Computed values

formula; symmetry; theory; work function φ [eV]
(20-25) Zr6ON surface; R-3, No. 148; r2SCAN; 3.20